Simulation summary

Task: estimate the DFT (PBEsol) result for Al8 As3 Sb5 [#160] (ordered R3m structure with 25% unlike-atom pairs).
Answer: E_form -0.20 eV per atom

Task: estimate the N12 result for SrLaO4 (strontium lanthanum oxide) [#12] (ordered C2/m structure with 64% unlike-atom pairs) (remark: doubtful: it includes the strain energy of another functional's geometry).
Answer: total-energy difference E − E(ordered Cm) -6.541 meV per atom

Q: What does HSE06 hybrid DFT give for Cd2HfZrN4 (cadmium hafnium zirconium nitride) [#65]?
A: The calculated VBM–CBM gap is 0.00 eV.

Task: estimate the DFT (PBEsol) result for stannite Cu2CdSnS4 [#121] (uniaxially strained by -0.5% along [110]).
Answer: cell volume per atom 20.7 A^3/atom

Q: What does HSE06 hybrid DFT give for TcPt3O6 [Cmmm]?
A: The cell volume per atom is 11.1 A^3/atom.

Q: What does HISS give for C8H10N2 [P21/c] (at 2 GPa)?
A: The calculated E_g (direct) is 8.092 eV and the harmonic mean of the directional hole effective masses is 1.339 m_0.

Task: estimate the PBEsol+DMFT result for Co2AgCu [I-4m2].
Answer: highest long-lived on-site d-electron moment in the paramagnetic (PM) phase 1.118 μ_B, maximum equal-time d-shell moment 1.702 μ_B and quasiparticle mass enhancement 3.320

Q: What does r2SCAN meta-GGA give for SrWF6 (strontium tungsten fluoride) [#166] (remark: without LO-TO splitting)?
A: The highest phonon wavenumber at q = 0 (without LO–TO splitting) is 643 cm-1.

Task: estimate the HSE06 hybrid DFT result for Mo3 Pt1 S4 Te4 [#10].
Answer: DOS within ~0.4 eV of E_F 0.278 states/eV per atom

Task: estimate the rMGGAC result for Rh4Ir2In2BC [I4/mmm] (on the lattice of Rh4Ni2In2BC).
Answer: calculated VBM–CBM gap 0.00 eV

Task: estimate the AM05 result for Sn5HgSe6 (tin mercury selenide) [#12].
Answer: DOS within ~0.4 eV of E_F 0.309 states/eV per atom

Task: estimate the AM05 result for Ca3TaO6 (calcium tantalum oxide) [#12] (+3% biaxial strain parallel to (100)).
Answer: cell volume per atom 14.0 A^3/atom